Simulation summary

Within r2SCAN meta-GGA, Tm2AlSi2 in #71 is found to have an imaginary part of the dielectric constant due to interband transitions at 3 eV of 16 and an imaginary part of the dielectric constant due to interband transitions at 5 eV of 9.9.

CrMn2Ni in #123 was studied in r2SCAN meta-GGA, where its wavelength at the reflectance minimum equals 520 nm and its reflectivity at the dip equals 43 %.

Sc6PdAg5 in #65 was studied in r2SCAN meta-GGA, where its wavelength at the reflectance minimum equals 520 nm and its reflectivity at the dip equals 29 %.

Within r2SCAN meta-GGA, TaFe4Al in #216 is found to have a ΔE_f of -0.15 eV atom⁻¹.